First-principles data

According to DFT (LDA), trigonal WTa₂Hf₃N₆ in No. 156 has a N(E) within ~0.4 eV of EF of 0.326 states/eV per atom. According to MEAM (force field), orthorhombic Cu₃Ni₂ in No. 71 ((100) biaxial strain, ε = -1%) has an average volume per atom of 11.3 Å³ per atom.